[LAK on r2SCAN geometries] In2O3 (Ia-3) with Nb on 3.12% of the In sites (9.5×10²⁰ cm⁻³), periodic array of neutral dopants, site beside 6 O, at the undoped r2SCAN lattice, site symmetry 2, no spin-orbit coupling (remark: not checked against measurements; another form is close in energy, and other methods may prefer it; one dopant per cell can't show mixed charge states): number of free electrons per dopant = 2
[r²SCAN] ZnO:Hf (P6₃mc) with [Hf] = 8.8×10²⁰ cm⁻³ (2.08% of Zn sites), periodic charge-neutral doping, pristine r2SCAN lattice constants, SOC not included (remark: not checked against measurements): number of free electrons per dopant = 2
[r²SCAN] c-Si (Fd-3m) containing 1.5×10²¹ Bi atoms per cm³ on lattice sites (3.12 at.%), periodic charge-neutral doping, pristine r2SCAN lattice constants, SOC not included (remark: not checked against measurements): number of free electrons per dopant = 1
[LAK on r2SCAN geometries] Si-doped In2O3 (Ia-3, 9.5×10²⁰ cm⁻³, 3.12% of In sites substituted), neutral dopant in a periodic supercell, site coordinated by 6 O, undoped r2SCAN lattice parameters, site symmetry -3, without SOC (remark: not checked against measurements; another form is close in energy, and other methods may prefer it): number of free electrons per dopant = 1
[TASK on r2SCAN geometries] InGaZnO4 (R3m) with Hf on 25% of the In sites (3.1×10²¹ cm⁻³), crystal with Ga and Zn in separate layers, periodic array of neutral dopants, at the undoped r2SCAN lattice, no spin-orbit coupling (remark: not checked against measurements): number of free electrons per dopant = 1
[r²SCAN] rhombohedral InGaZnO4 (R3m) with Si substituting for 11.1% of the Ga (1.4×10²¹ dopants per cm³), layered Ga/Zn ordering, periodically repeated neutral impurities, r2SCAN lattice of the pure host crystal, spin-orbit coupling not included (remark: not checked against measurements): number of free electrons per dopant = 1
[TASK on r2SCAN geometries] Hf-doped In2O3 (Ia-3, 9.5×10²⁰ cm⁻³, 3.12% of In sites substituted), neutral dopant in a periodic supercell, site coordinated by 6 O, undoped r2SCAN lattice parameters, site symmetry 2, without SOC (remark: not checked against measurements; another form is close in energy, and other methods may prefer it): number of free electrons per dopant = 1
[r²SCAN] R3m phase of InGaZnO4 with hydrogen impurities occupying 1.56% of the oxygen lattice sites (7.7×10²⁰ per cm³), crystal with Ga and Zn in separate layers, periodic array of neutral dopants, site beside 1 Ga and 3 Zn, at the undoped r2SCAN lattice, no spin-orbit coupling (remark: not checked against measurements): number of free electrons per dopant = 1